compound & symmetry & case & theory & remark & result \\
\hline
α-cristobalite SiO2(101) with 4.9 single silanols per nm² & - & reaction O-MoCl4* + SiH4 → O-MoHCl3* + SiH3Cl (ligand swap with a co-reactant; following O-H* + MoCl5 → O-MoCl4* + HCl; the grafted Mo is bonded to one O of the surface), 1.63 nm² cell & r2SCAN+rVV10 & - & Bader charge of the reacting Mo atom at the transition state 2.17 e; Bader charge of the reacting Cl atom at the transition state -0.59 e; Bader charge of the reacting Si atom at the transition state 2.78 e; Bader charge of the reacting H atom at the transition state -0.53 e \\
hydrogen interstitial (H_i) in a-In-Ga-Zn-O with In:Ga:Zn = 1:1:2 & - & 162-atom cell, configuration 6 & HSE06 (relaxed in HSE06) + transition-state theory with r2SCAN prefactors & a learned potential made the glass; the activation energy is too high, to judge by measurements & log10 of the defect's diffusivity in cm²/s (charge +1, at 100 °C) -17.9; log10 of the defect's diffusivity in cm²/s (charge +1, at 200 °C) -14.3; log10 of the defect's diffusivity in cm²/s (charge +1, at 300 °C) -11.9; log10 of the defect's diffusivity in cm²/s (charge +1, at 400 °C) -10.3 \\
Ta-site Ti in amorphous Ta$_{36}$Si$_{14}$N$_{50}$ & - & site-averaged & RPBE on r2SCAN geometries & not checked against measurements; a learned potential made the glass; only 1 site gave a value & substitution energy (against bulk Ti and bulk Ta) -1.14 eV \\
one W atom on suspended graphene with a H-saturated double vacancy, each of its 4 edge atoms bearing one H & - & - & rev-vdW-DF2 on r2SCAN+rVV10 geometries & the same calculation in r2SCAN+rVV10 missed its lab check & energy relative to the free atom (at the transition state for passing through) -0.32 eV; energy relative to an adatom on the pristine sheet (at the transition state for passing through) 0.36 eV \\
SnAuNa & Pnma & r2SCAN cell and atomic positions, with c > a > b & HSE06 hybrid DFT & - & ballistic conductance per area (across the (111) plane) 0.314 ×10¹⁵ S/m² \\
organosilicate glass (SiCOH) with two methyl groups to three Si (modelled as Si27C18O45H54) & - & one HCl molecule, at one cell's bottleneck, centred 1.96 Å from the nearest atom of the undisturbed glass, closest contact H to O 1.91 Å & r2SCAN+rVV10 & the glass is a bond-switching model; a lower path may be missing & length of the hop over the barrier 1.3 Å; largest net move of an atom of the glass in the hop over the barrier 1.7 Å; barrier of that single hop from its shallower side (at coarser settings) 0.02 eV; barrier of that single hop from its deeper side (at coarser settings) 0.12 eV \\
the reactant complex of the gas-phase reaction Al(CH3CH(CH3)O)(CH3)2 + Si(OH)(OSiH3)3 → Al(CH3)2(OH) + Si(OSiH3)3(OCH(CH3)2) & - & singlet; second reactant: a molecular model of a lone silanol; surface modeled: silica & r2SCAN-D4//ωB97X-D3(BJ) & not checked against measurements & enthalpy at 298 K relative to the separated reactants -94.3 kJ/mol \\
InGaZnO$_{4}$ (amorphous, low density, 4.75 g/cm³) & - & Zn atom (bonded to 4 O at 1.91 to 2.00 Å), melt-quench model no. 1, without defects & r2SCAN meta-GGA & such values missed their lab check; a learned potential made the glass & quadrupole coupling C_Q of ⁶⁷Zn -13.5 MHz; field-gradient asymmetry η 0.80 \\
RhTaGe & Pnma & r2SCAN cell and atomic positions, with c > a > b & r2SCAN with spin–orbit coupling & - & mean Fermi velocity 2.68 ×10⁵ m/s \\
3-atom W cluster on single-layer hexagonal BN & - & most stable isomer lying flat on the surface & r2SCAN+rVV10 & - & shortest W-W distance within the cluster 2.28 Å; shortest distance to a surface N atom 2.22 Å; net Bader charge on the cluster 0.75 e; net Hirshfeld spin moment on the cluster 1.9 μB; adhesion energy against the free cluster frozen in this shape (positive if bound) 1.98 eV \\
N dopant at the O site of amorphous In-Ga-O with cation ratio In:Ga = 2:1 & - & - & HSE06 (relaxed in HSE06) & a learned potential made the glass; not checked against measurements, and a related check on crystals missed; the sites that gave a value needn't be typical & standard deviation over sites of the reaction energy of filling the O vacancy (from ½N2, charge 0 when empty and -1 when filled, Fermi level at the conduction band minimum) 0.65 eV; standard deviation over sites of the reaction energy of filling the O vacancy (from ½N2, charge +2 when empty and -1 when filled, Fermi level at the conduction band minimum) 0.70 eV \\
GaN(0001) with Ga on-top site coverages θ(NH$_{2}$) = 0.75 and θ(NH$_{3}$) = 0.25 & - & band of the rock of NH2 bonded to Ga (mixed with the wag of NH2 bonded to Ga; the 3rd highest in wavenumber of 3 such; 2 modes per cell), simulation cell of 1.0 nm² & r2SCAN+rVV10 & not checked against measurements; the slab has an unscreened polarization field & infrared intensity (per cell, field normal to the surface) 0.0 km/mol \\
Bi-substituted 3C-SiC (F-43m) at a doping level of 1.5×10²¹ atoms/cm³ (3.12% of C lattice positions) & - & neutral dopants in a periodic supercell, undoped r2SCAN lattice parameters, without SOC & TASK on r2SCAN geometries & not checked against measurements; the valence band edge is ill-defined & calculated mean energy of the lowest impurity band in the gap (above the valence band edge) 0.06 eV; calculated bottom of the lowest impurity band in the gap (above the valence band edge) -0.15 eV; calculated top of the lowest impurity band in the gap (above the valence band edge) 0.65 eV; filling of the lowest impurity band in the gap 100 %; share on Bi of the lowest impurity band in the gap 30 %; share on Bi's neighbors of the lowest impurity band in the gap 16 % \\
wurtzite Al0.83Sc0.17N with Y on 2.08% of the cation sites & - & stress-free, one quasi-random Al39Sc8YN48 cell & HSE06 hybrid DFT & not checked against measurements & lattice constant a 3.194 Å; lattice constant c 5.018 Å \\
gas-phase reaction W((CH3)3CN)2(N(CH3)2)2 → WH((CH3)3CN)2(N(CH3)2) + CH3NCH2 & - & - & ωB97M(2)//PBE0-D3(BJ) & not checked against measurements & reaction enthalpy at 298 K 157.6 kJ/mol \\
a-InGaZnO (In:Ga:Zn = 1:3:6) & - & O atom (neighbours Zn at 1.91 Å (which has 4 O), Zn at 1.92 Å (4 O), Zn at 2.02 Å (4 O), Zn at 2.16 Å (4 O); 2.51 Å from the defect) at an O vacancy holding two H (charge 0; as two H on metals; the missing O was bonded to 1 Ga and 3 Zn; nearest metals Ga at 1.9 Å, Zn at 2.0 Å, Zn at 2.0 Å, Zn at 2.3 Å and Ga at 3.4 Å) & LAK ΔSCF on r2SCAN geometries & not checked against measurements; a learned potential made the glass & core-level O 1s binding-energy shift (relative to its element's mean in the defect-free film) -0.62 eV \\